{"compound": "N_O+F near the a-SiO₂/a-InGaZnO₄ interface (model 2)", "system": "at a depth of 1.5 Å in amorphous InGaZnO₄ from interface 1", "method": "TASK", "remark": "one site in one model; includes a wider rearrangement of the stack; the same calculation in HSE06 missed its lab check", "thermodynamic transition level ε(0/-1) relative to the valence band maximum of amorphous InGaZnO₄ [eV]": 1.15}